Calculated properties

| Formula | Symmetry | Method | Result |
|---|---|---|---|
| Co1 Ga1 La3 | C2/m | DFT-r2SCAN | elastic stiffness constant C46 9.2 GPa |
| FeV3O8 | P-1 | r2SCAN+U | elastic stiffness constant C45 -13.2 GPa; elastic stiffness constant C46 -2.4 GPa; elastic stiffness constant C56 -4.3 GPa |
| Ag1 Al2 Ca5 | I4/mcm | DFT-r2SCAN | elastic stiffness constant C11 44.2 GPa; elastic stiffness constant C12 20.7 GPa; elastic stiffness constant C13 25.6 GPa; elastic stiffness constant C33 30.7 GPa; elastic stiffness constant C44 14.9 GPa; elastic stiffness constant C66 23.9 GPa |
| zinc sulfide | P3m1 | DFT-r2SCAN | elastic stiffness constant C11 129 GPa; elastic stiffness constant C12 59.7 GPa; elastic stiffness constant C13 45.1 GPa; elastic stiffness constant C33 148 GPa; elastic stiffness constant C44 30.5 GPa; elastic stiffness constant C14 0.0 GPa |
| B | Pnnm | DFT-r2SCAN | elastic stiffness constant C11 638 GPa; elastic stiffness constant C12 77.2 GPa; elastic stiffness constant C13 35.6 GPa; elastic stiffness constant C22 567 GPa; elastic stiffness constant C23 80.3 GPa; elastic stiffness constant C33 470 GPa |
| As1 Ni5 Sc1 | P4/mmm | DFT-r2SCAN | elastic stiffness constant C11 236 GPa; elastic stiffness constant C12 135 GPa; elastic stiffness constant C13 127 GPa; elastic stiffness constant C33 244 GPa; elastic stiffness constant C44 77.3 GPa; elastic stiffness constant C66 80.0 GPa |
| RbP5 | Pmc21 | r2SCAN+rVV10 | elastic stiffness constant C44 13.8 GPa; elastic stiffness constant C55 14.5 GPa; elastic stiffness constant C66 8.5 GPa |
| BaBr2·2H2O | C2/c | DFT-r2SCAN | elastic stiffness constant C46 1.0 GPa |
| Fe2 Ni1 V1 | P4/mmm | DFT-r2SCAN | elastic stiffness constant C11 218 GPa; elastic stiffness constant C12 161 GPa; elastic stiffness constant C13 143 GPa; elastic stiffness constant C33 227 GPa; elastic stiffness constant C44 138 GPa; elastic stiffness constant C66 147 GPa |
| Ni2 Pd2 Si1 Sn1 | P4mm | DFT-r2SCAN | elastic stiffness constant C11 188 GPa; elastic stiffness constant C12 159 GPa; elastic stiffness constant C13 133 GPa; elastic stiffness constant C33 252 GPa; elastic stiffness constant C44 51.4 GPa; elastic stiffness constant C66 88.3 GPa |
| Be12 Fe1 | I4/mmm | DFT-r2SCAN | elastic stiffness constant C11 338 GPa; elastic stiffness constant C12 3.0 GPa; elastic stiffness constant C13 22.6 GPa; elastic stiffness constant C33 309 GPa; elastic stiffness constant C44 108 GPa; elastic stiffness constant C66 113 GPa |
| (NH4)2C8O4F4 | C2/m | r2SCAN+rVV10 | elastic stiffness constant C11 67.2 GPa; elastic stiffness constant C12 34.4 GPa; elastic stiffness constant C13 21.3 GPa; elastic stiffness constant C22 118 GPa; elastic stiffness constant C23 13.5 GPa; elastic stiffness constant C33 27.2 GPa |
| B1 Ga1 Nb4 | P4/mcc | DFT-r2SCAN | elastic stiffness constant C11 319 GPa; elastic stiffness constant C12 132 GPa; elastic stiffness constant C13 137 GPa; elastic stiffness constant C33 323 GPa; elastic stiffness constant C44 144 GPa; elastic stiffness constant C66 127 GPa |
| Ge6 Pt4 Y3 | P2_1/m | DFT-r2SCAN | elastic stiffness constant C46 -0.4 GPa |
| AgInP2Se6 | P-31c | r2SCAN+rVV10 | elastic stiffness constant C11 84.6 GPa; elastic stiffness constant C12 32.5 GPa; elastic stiffness constant C13 10.3 GPa; elastic stiffness constant C33 30.8 GPa; elastic stiffness constant C44 9.4 GPa; elastic stiffness constant C15 -2.9 GPa |
| Mo3 Ta2 Ti2 | C2/m | DFT-r2SCAN | elastic stiffness constant C46 -19.0 GPa |
| B6 Ba2 O12 Sr1 | R-3c | DFT-r2SCAN | elastic stiffness constant C11 140 GPa; elastic stiffness constant C12 56.3 GPa; elastic stiffness constant C13 25.3 GPa; elastic stiffness constant C33 45.6 GPa; elastic stiffness constant C44 6.6 GPa; elastic stiffness constant C14 4.8 GPa |
| triclinic thallium antimony sulfide | - | r2SCAN+rVV10 | elastic stiffness constant C45 -0.1 GPa; elastic stiffness constant C46 -1.7 GPa; elastic stiffness constant C56 -0.4 GPa |
| cesium tetrabromothallate(III) | P2_12_12_1 | r2SCAN+rVV10 | elastic stiffness constant C11 17.5 GPa; elastic stiffness constant C12 9.9 GPa; elastic stiffness constant C13 6.9 GPa; elastic stiffness constant C22 20.1 GPa; elastic stiffness constant C23 6.1 GPa; elastic stiffness constant C33 22.5 GPa |
| La5 Ni1 O16 Re3 | P-1 | r2SCAN+U | elastic stiffness constant C24 -4.2 GPa; elastic stiffness constant C25 7.5 GPa; elastic stiffness constant C26 -6.0 GPa; elastic stiffness constant C34 -4.5 GPa; elastic stiffness constant C35 2.6 GPa; elastic stiffness constant C36 -13.9 GPa |
| N3 Nb2 | Pnma | DFT-r2SCAN | elastic stiffness constant C44 186 GPa; elastic stiffness constant C55 82.6 GPa; elastic stiffness constant C66 171 GPa |
| Ba2 Ge1 N1 Sn1 | P2_1/m | r2SCAN+rVV10 | elastic stiffness constant C11 94.6 GPa; elastic stiffness constant C12 19.0 GPa; elastic stiffness constant C13 24.7 GPa; elastic stiffness constant C22 86.9 GPa; elastic stiffness constant C23 27.3 GPa; elastic stiffness constant C33 66.7 GPa |
| Ga3 Rh1 Ru2 | Cmmm | DFT-r2SCAN | elastic stiffness constant C11 361 GPa; elastic stiffness constant C12 148 GPa; elastic stiffness constant C13 160 GPa; elastic stiffness constant C22 362 GPa; elastic stiffness constant C23 156 GPa; elastic stiffness constant C33 350 GPa |
| ScRuIrGa | Pmmm | DFT-r2SCAN | elastic stiffness constant C11 295 GPa; elastic stiffness constant C12 130 GPa; elastic stiffness constant C13 159 GPa; elastic stiffness constant C22 304 GPa; elastic stiffness constant C23 151 GPa; elastic stiffness constant C33 305 GPa |